Simulation summary

TiNb₂V₃N₆ (P1), neutral vanadium vacancy (Vac_V) (site 3 of 3), 36-atom supercell by DFT-PBEsol => DOS within ~0.4 eV of E_F 0.534 states/eV per atom, spin polarization around the Fermi energy 0.57 %, net spin magnetization integrated over the cell 0.528 Bohr magnetons, largest on-site spin moment 0.251 Bohr magnetons
Zr8ZnN4 (P-1), neutral Zr vacancy (site 2 of 2), 26-atom cell by DFT-PBEsol (remark: doubtful: it relaxed to a cell whose proportions differ from the given one's by over 8%) => DOS within ~0.4 eV of E_F 0.629 states/eV per atom
SnSi3C2Ge2 (Fmm2) by DFT-r2SCAN => DOS within ~0.4 eV of E_F 0.238 states/eV per atom
Ta₆Co₇ (R-3m) by DFT-PBEsol => DOS within ~0.4 eV of E_F 1.179 states/eV per atom, G_VRH 119.7 GPa, Young's modulus E in the Hill approximation 310.7 GPa, C11 438.1 GPa, C12 171.6 GPa, C13 154.3 GPa